Compound & Case & Method & Remark & a$_{iso}$(⁷³Ge) [MHz] & ⁷³Ge axial hyperfine parameter b (defined by A∥ = a + 2b) [MHz] \\
\hline
diamond-cubic germanium & substitutional cobalt impurity, at the measured lattice, charge 0, spin 1/2, about C3v symmetry, nucleus: Ge with 4 Ge at 2.45 to 2.47 Å, 3.97 Å from the atom with the most spin, mean of 6 alike & HSE06 & may be spin-contaminated; the isotropic part lacks core polarization & -5.46 & 1.53 \\